DFT results

With transition-state theory on r²SCAN+rVV10, we obtain for the etch step F2(g) → F (on a further Si) + F (on its neighbour Ge and a further Si), with the surface's Ge-Si parted (the first reaction of F2 near the Ge-Ge back bond of (*Ge)GeF3; once the site has reacted with 2 F2) on Si$_{0.5}$Ge$_{0.5}$(100)-(2×1) surface, each dimer atom capped by one F (1.22 nm² surface cell) (remark: this method missed its lab check on barriers; another bond may react more easily; one random arrangement of the alloy; the saddle may be that of another motion) a log10 of the rate per vacant site in s⁻¹ for barrier crossing from the gas phase, 1 Torr and 250 °C of 4.4 and a log10 of the rate per vacant site in s⁻¹ for barrier crossing from the gas phase, 1 Torr and 600 °C of 4.1.

Calculations on the gas-phase reaction SiH2(CH3)2 → Si(CH3)2 + H2 with PBE0-D3(BJ) (remark: the same calculation in ωB97M-V missed its lab check on main-group barriers) yield an activation enthalpy at 298 K (one step) of 262.6 kJ mol⁻¹ and a S(TS) − S(reactants) at 298 K and 1 bar, single step of 6 J/(mol K).

With r2SCAN, we obtain for Ca and Ti co-doped wurtzite AlN (8.33% and 8.33% of cation sites, respectively) ((0001) film, ε$_{xx}$ = ε$_{yy}$ = +3%, single SQS cell (Al$_{40}$Ca$_{4}$Ti$_{4}$N$_{48}$)) (remark: the same calculation in r2SCAN+rVV10 missed its lab check) an electromechanical coupling coefficient k_t² of 19.2 %.

Calculations on the reaction CHCHCHCC* → CHCHCH* + C2* on Ni-terminated δ-Ni$_{2}$Si(100) (axes b < a < c) with RPBE//rev-vdW-DF2 yield an activation barrier relative to the adsorbed reactant of 1.22 eV.

With HSE06 on r²SCAN geometries, we obtain for an O atom (bonded to 1 In, 1 Ga and 1 Zn; 3.52 Å from the defect) at an O vacancy holding two H (charge 0; as two H on metals; the missing O was bonded to 2 In, 1 Ga and 1 Zn; nearest metals Zn at 2.0 Å, Ga at 2.4 Å, In at 2.5 Å, In at 2.5 Å and Ga at 3.3 Å) in amorphous InGaZnO4 of low density (4.75 g/cm³) (remark: such values missed their lab check; a learned potential made the glass) a ¹⁷O quadrupole coupling constant (C_Q) of 4.64 MHz.

Calculations on an SnS-type monolayer of SnSe (at -2% biaxial strain, relaxed from a polar start) with r²SCAN+rVV10 (remark: not checked against measurements) yield a shortest Sn–Se bond length for 5-coordinate Sn of 2.70 angstrom and a largest Sn–Se interatomic distance for Sn with 5 neighbours of 3.25 angstrom.

Calculations on the gas-phase reaction Ir(acac)3 + HF → IrF(acac)2 + Hacac (acac: acetylacetonato) with PBE0-D3(BJ) yield a transition-state imaginary wavenumber (magnitude) of 183 cm⁻¹, a F-H distance of the breaking bond at the TS of 0.988 angstrom, an Ir-O distance of the breaking bond at the TS of 2.753 angstrom, a d$_{TS}$(O-H), forming bond of 1.385 angstrom and a d$_{TS}$(Ir-F), forming bond of 2.540 angstrom.

Calculations on the reaction [C2H3O2]* + Ru(EtCp)(NC4H4) → EtCp* + [C2H3O2]Ru(NC4H4) (Ru(EtCp)(NC4H4) = (ethylcyclopentadienyl)(pyrrolyl)ruthenium) at a full inhibitor layer of acetic acid (bound by AcOH + OH* → C2H3O2* + H2O; 3.4 per nm²), less one molecule per cell, on amorphous SiO$_{2}$ surface with an OH density of 4.1 nm⁻² (1.45 nm² surface unit cell, gas-phase pressure of 10 Pa) with transition-state theory on r²SCAN+rVV10 (remark: not checked against measurements; from a constrained structure, not a true saddle; one patch of a glass that a learned potential made; the slab has a lower form; with estimated vibrations) yield a base-10 logarithm of the Arrhenius A factor for reaction from the adsorbed precursor state in s⁻¹ at 250 °C of 12.1 and a log10 of the forward rate constant from the adsorbed state (s⁻¹) at 250 °C of -21.6.

With HSE06 ΔSCF on r²SCAN+rVV10 geometries, we obtain for a surface Hf atom (bonded to 6 O, and to S of the adsorbate; 1.1 Å below the adsorbate-free surface's top heavy atom) beside intact adsorbed EtSH on pristine ($\bar{1}$11) facet of m-HfO$_{2}$ (adsorption density 0.76 nm⁻²) (remark: its lab check passed, but had no case like this; at best metastable, as a reacted form is lower; less sure for a transition metal in a compound) a Hf 4f7/2 binding energy shift relative to the substrate peak of 0.18 eV.

With PBEsol, we obtain for the band of the bend of GeH bonded to three Si (2 modes per cell) at the reacting site before the step H* + H* → H2(g) (at two bonded surface atoms (Si-H and Ge-H)) on Si(110):H (cell area 1.3 nm²) (remark: not checked against measurements; rough, from few k-points) a per-cell infrared absorption intensity summed over x and y in the surface plane of 340 km/mol.

Calculations on a regular Si-O bond near the interface of SiO2 on Si0.5Ge0.5(001) strained to Si (0.6 Å into the Si0.5Ge0.5 from interface 1, total charge 0, reaction: Si-O + H2 → Si-H + H-O) with HISS (remark: one path at one site in one model; the reactants have a lower arrangement; not checked against measurements) yield a ΔE‡ (forward) of 2.42 eV and a ΔE$_{rxn}$ of 1.56 eV.

Calculations on a Zn atom (bonded to 5 O at 2.01 to 2.18 Å) in amorphous In-Ga-Zn oxide (In:Ga:Zn = 1:1:2) (defect-free, quenched sample 3) with LAK on r²SCAN geometries (remark: such values missed their lab check; a learned potential made the glass) yield an electric quadrupole interaction constant C_Q(⁶⁷Zn) of 15.6 MHz.

Calculations on the gas-phase reaction [Zr(iPr)4]2 → 2 Zr(iPr)4 with ωB97M(2)//PBE0-D3(BJ) (remark: not checked against measurements; the dimer is a loose pair) yield an enthalpy change of dissociation at 298 K of 30.4 kJ mol⁻¹.

Calculations on the reaction HfCl4 → HfCl3* + Cl* at a full inhibitor layer of butanethiol (bound by BuSH → C4H9S* + ½ H2; 5.4 per nm²), less one molecule per cell, on bare Pt(111) (1.67 nm² cell) with rev-vdW-DF2//r²SCAN+rVV10 (remark: not checked against measurements; the inhibitors move aside, over an unknown barrier; the top may be a constrained point on the way into the layer) yield a transition-state energy relative to the separated reactants of -0.35 eV and a shift of the transition-state energy by the inhibitor, inhibited less uninhibited surface, each at its best site of 0.86 eV.

Calculations on the reaction RuH(PF3)2* → RuH(PF3)* + PF3* on Ru(0001) with rev-vdW-DF2 (remark: this method missed its lab check; a bond is so stretched that an adsorbate may be little more than its pieces; a ligand is bound by another atom than usual) yield an activation barrier relative to the adsorbed reactant of 0.01 eV.

With r²SCAN+rVV10, we obtain for In-doped wurtzite AlN with In on 16.7% of cation sites ((0001) film, ε$_{xx}$ = ε$_{yy}$ = +3%, single SQS cell (Al$_{40}$In$_{8}$N$_{48}$)) (remark: not checked against measurements) a cell parameter a of 3.267 angstrom and a lattice parameter c of 5.005 angstrom.